Within DFT-r2SCAN, Hf3FeRh2 (P4/mmm, tetragonal) is found to have a magnetization M of 0.19 μB/atom.

Within DFT-r2SCAN, La2Mn2C2N (C2/m, monoclinic) is found to have a magnetization M of 0.00 μB/atom.